Calculations on monoclinic NbCdI<sub>4</sub> (niobium cadmium iodide) [C2/m, no. 12] with rVV10 yield a bulk modulus K of 21 GPa.
Calculations on Zr6PdIn [Pm-3] with DFT (PBEsol) yield a bulk modulus K of 115 GPa.
Calculations on tetragonal HgSnAs<sub>2</sub> (mercury tin arsenide) [I-42d, no. 122] with DFT (PBEsol) yield a bulk modulus K of 55 GPa.
With DFT (PBEsol), we obtain for tetragonal ZrSi<sub>4</sub>C<sub>5</sub> [I-4, no. 82] a bulk modulus K of 200 GPa.